Calculated properties

HSE06 on r2SCAN geometries predicts that an O atom (bonded to 1 In, 1 Ga and 2 Zn; 2.74 Å from the defect) at interstitial H (charge +1; as a hydroxyl; nearest metals In at 2.4 Å, In at 2.6 Å, Zn at 2.8 Å, Zn at 2.8 Å and Ga at 2.8 Å) in InGaZnO4 quenched into the amorphous state at 270 K ps⁻¹ (remark: such values missed their lab check; a learned potential made the glass) has a quadrupole coupling C_Q of ¹⁷O of -2.51 MHz.
PBEsol ΔSCF on r2SCAN+rVV10 geometries gives a surface Mo atom (bonded to H and 10 Mo, and to C and Mo of the adsorbate; 0.1 Å above the adsorbate-free surface's top heavy atom; one of 2 alike) beside reacted Mo(C6H6)2 (split into C12H11Mo (on Mo) and H (on Mo)) on bare Mo(110) surface (coverage 0.89 per nm²) (remark: its lab check passed, but had no case like this; other products may be lower) a core-level Mo 3d5/2 binding energy (from the Fermi level, calibrated to one measured line) of 227.78 eV and a core-level Mo 3d5/2 binding-energy shift (relative to the substrate's own line) of -0.11 eV.
r2SCAN+rVV10 gives polar Pca2₁ HfO2 containing Be on 3.12% of cation sites together with compensating O-site vacancies on 1.56% of O sites ((111) film at +2% biaxial strain, one quasi-random Hf31BeO63 cell, single domain, axis 1 the long one and 3 along the polarization as counted from fluorite) a clamped-ion piezoelectric constant e33 of 0.55 C/m², an internal-strain part of the piezoelectric constant e33 of -2.29 C/m² and a clamped-ion elastic constant C33 of 440 GPa.
r2SCAN+rVV10 gives the reaction PH3(g) → PH2* + H* (dissociative adsorption; PH2 goes to the Si atom and H to the Ge atom) at two bonded surface atoms (bare Si and bare Ge) on otherwise hydrogen-terminated Si(110) surface (1.25 nm² cell) a length of the new P-Si bond in the product of 2.28 Å and a length of the new H-Ge bond in the product of 1.54 Å.
rev-vdW-DF2 predicts that the band of the antisymmetric N-H stretch of weakly hydrogen-bonded NH2 bonded to Hf and Si (one mode per cell) at the reacting site after the step N-HfCl3* + NH3 → N-HfCl2(NH2)* + HCl (earlier: HfCl4 binds at N-H and loses Cl as HCl) on β-Si3N4(0001) surface terminated with 6.0 NH2 and 6.0 NH per nm² (1.5 nm² cell) (remark: not checked against measurements; the product may have lower forms) has an infrared intensity (per cell, field normal to the surface) of 7.0 km/mol.
ωB97X-D3(BJ) gives gaseous Ru(N(CH3)2)Cl3 a dipole moment of 6.71 D.
binary-encounter-Bethe (BEB) theory on Hartree-Fock orbitals with an ωB97M-V threshold gives gaseous AlH(iPr) (name: hydrido(isopropyl)aluminium) (remark: not checked against measurements) a peak total electron-impact ionization cross section of 12.3 Å² and an electron energy at the peak of the ionization cross section of 64 eV.
ωB97M-V//ωB97X-D3(BJ) predicts that the gas-phase dissociative electron attachment e⁻ + Ta(NMe2)5 → Ta(NMe2)4 + NMe2⁻ (remark: not checked against measurements) has a thermochemical threshold energy at 0 K of 2.37 eV.
DFT-r2SCAN predicts that a free-standing 0.55 nm diameter [100] nanowire of TiSi2 [Cmcm] (6 atoms per repeat, as Ti2Si4, 300 K, current along the wire) (remark: not checked against measurements; magnetic here, unlike the bulk, perhaps spuriously) has a ballistic conductance (Fermi level shifted by -0.2 eV) of 2.51 G₀, a ballistic conductance (Fermi level shifted by -0.1 eV) of 1.54 G₀, a ballistic conductance (Fermi level shifted by +0.1 eV) of 1.58 G₀ and a ballistic conductance (Fermi level shifted by +0.2 eV) of 1.49 G₀.
r2SCAN+rVV10 gives the reaction In* + 3 F* + 3 HNMe2(g) → In vacancy + In(NMe2)3(g) + 3 HF(g) at a top In atom (originally bonded to 6 F) on InF3(01-12) facet (1.17 nm² cell) (remark: this method missed its lab check on which materials etch) an overall reaction energy per atom removed of 6.88 eV.
DD-r2SCAN predicts that a C-on-Si antisite defect paired with an interstitial H atom in 4H-SiC (on the hexagonal site of Si, net spin 0 μB at charge +1 and 1 μB at charge 0, in a metastable form at charge +1) has a transition level above valence band (+1/0) of 1.50 eV and a transition level below conduction band (+1/0) of 2.01 eV.
LAK on r2SCAN geometries predicts that an O atom (bonded to 1 In and 3 Zn; 2.98 Å from the defect) at an O vacancy (charge +2; the missing O was bonded to 2 In and 1 Zn; nearest metals In at 2.1 Å, Zn at 2.2 Å, In at 2.3 Å, Zn at 2.9 Å and In at 2.9 Å) in indium zinc oxide (amorphous, 1 In per 1 Zn) (remark: such values missed their lab check; a learned potential made the glass) has a quadrupole coupling C_Q of ¹⁷O of -2.15 MHz.
RPBE//rev-vdW-DF2 predicts that Ru(CH3)(CO)* → Ru(CO)* + CH3* on Ru(0001) has an activation barrier from the adsorbed reactant of 0.65 eV.
ωB97M-V//r2SCAN+rVV10 gives the reaction O-SiMe3* + Al2Me6 → O-Al2Me5* + SiMe4 (inhibitor's displacement; following O-H* + SiMe3(NMe2) → O-SiMe3* + HNMe2; the grafted Si is bonded to one O of the surface) on α-phase Al2O3(0001) surface after hydroxylation, with an areal density of bridging OH of 15.3 nm⁻² (1.37 nm² cell) (remark: not checked against measurements; a higher saddle may lie on the way; a lower path may exist; crowded by its periodic images; other bonds change too) an activation barrier (from the adsorbed state) of 2.60 eV, a transition-state energy (relative to the separated reactants) of 1.77 eV, a reverse barrier (from the adsorbed products) of 3.08 eV and an overall barrier (largest rise from any state to a later one, desorption included) of 2.60 eV.
CCSD(T)//PBE0-D3(BJ) predicts that the gas-phase reaction PH2(tBu) + HF → PH(tBu)F + H2 has a reaction enthalpy at 298 K of -8.8 kJ/mol.
HSE06 ΔSCF on r2SCAN+rVV10 geometries predicts that a C atom (in CH3; bonded to 3 H, and to Si of the surface) of reacted AlMe2Cl (split into CH3AlCl (on Si) and CH3 (on Si)) on bare Si(100), with buckled dimers (p(2×2)) (coverage 0.85 per nm²) (remark: its lab check passed, but had no case like this; other products may be lower) has a core-level C 1s binding energy (from the vacuum level of the adsorbate-free surface, calibrated to one measured line) of 288.71 eV.
r2SCAN+rVV10 gives Ir(111), with a quarter layer of O in fcc hollows (2×2), after adsorbing 11.8 Cl per nm² (1.02 nm² cell) (remark: a rebuilt layer, which a real surface needn't reach; from a provisional projection; r2SCAN+rVV10's magnetism here may be an artefact) a mean ICOHP of the intact back bonds to Ir, O before the modification (surface Ir bonded to 1 Cl of the added atoms) of -1.50 eV and a mean ICOHP of the intact back bonds to Ir, O after the modification (surface Ir bonded to 1 Cl of the added atoms) of -1.62 eV.
r2SCAN on HSE06 geometries predicts that an As-vacancy complex in C [Fd-3m, #227] (charge +1, spin 1, about D3d symmetry, nucleus: C with 4 C at 1.54 to 1.56 Å, 1.54 Å from the atom with the most spin, mean of 6 alike) (remark: in a test radical the isotropic part was over 25% off the all-electron value) has an isotropic ¹³C hyperfine coupling a of -3.33 MHz and an axial ¹³C hyperfine coupling b (A∥ = a + 2b) of 0.52 MHz.
rev-vdW-DF2 gives ZnF adsorbed on W(110) (remark: this method missed its lab check; some starts fell apart, so it may be short-lived) a formation energy (against Zn(s), HF(g) and H2(g)) of -1.33 eV.
ωB97M-V//ωB97X-D3(BJ) predicts that gaseous C2Cl4 (name: tetrachloroethylene) has a Cl 3p share of the extra electron's orbital in the relaxed anion of 49 %, a C 2p share of the extra electron's orbital in the relaxed anion of 32 %, a C 2s share of the extra electron's orbital in the relaxed anion of 13 %, a share of the extra electron's orbital in the relaxed anion that lies outside the free atoms' occupied shells of 4 % and a root-mean-square radius of the extra electron's orbital in the relaxed anion of 2.0 Å.
CCSD(T)//ωB97X-D3(BJ) predicts that the electron-impact fragmentation of TaCl(OH) gas into the positive ion TaCl⁺ and the negative ion OH⁻ (remark: not checked against measurements; a ground state's spin is unsure) has a thermochemical threshold energy at 0 K of 11.33 eV.
RPBE gives LiNbO3 [R3c] (LiNbO3-type structure, in tension along [10-11], other stresses relaxed) (remark: the structure may change to another form before the highest stress; past the first instability in r2SCAN) a true tensile stress (at 10% tensile strain) of 4.87 GPa, a true tensile stress (at 12.5% tensile strain) of 5.33 GPa, a true tensile stress (at 15% tensile strain) of 5.82 GPa, a true tensile stress (at 16.4% tensile strain) of 5.90 GPa, a true tensile stress (at 17.5% tensile strain) of 5.88 GPa and a true tensile stress (at 18.1% tensile strain) of 5.77 GPa.
optB88-vdW//rev-vdW-DF2 predicts that an adlayer of SiCl on Rh(111) (1.01 nm² cell) has a mean formation energy per adsorbate (1.0 per nm², against SiH4(g), HCl(g) and H2(g)) of -2.80 eV, a mean formation energy per adsorbate (3.0 per nm², against SiH4(g), HCl(g) and H2(g)) of -2.83 eV, a mean formation energy per adsorbate (4.0 per nm², against SiH4(g), HCl(g) and H2(g)) of -2.82 eV, a mean formation energy per adsorbate (5.0 per nm², against SiH4(g), HCl(g) and H2(g)) of -2.82 eV, a mean formation energy per adsorbate (6.0 per nm², against SiH4(g), HCl(g) and H2(g)) of -2.83 eV and a mean formation energy per adsorbate (7.0 per nm², against SiH4(g), HCl(g) and H2(g)) of -2.82 eV.
harmonic transition-state theory on optB88-vdW//rev-vdW-DF2 predicts that the reaction MoO2Br2* → MoOBr2* + O* on Si-terminated Mo3Si(110) (remark: the same calculation in rev-vdW-DF2 missed its lab check on barriers; it probably has a faster way to split) has a log10 of the forward rate constant in s⁻¹ (200 °C) of 5.4, a log10 of the forward rate constant in s⁻¹ (300 °C) of 6.8, a log10 of the forward rate constant in s⁻¹ (400 °C) of 7.8, a log10 of the backward rate constant in s⁻¹ (300 °C, per site at unit coverages) of 6.9 and a log10 of the reaction probability per collision from the gas (300 °C) of 0.0.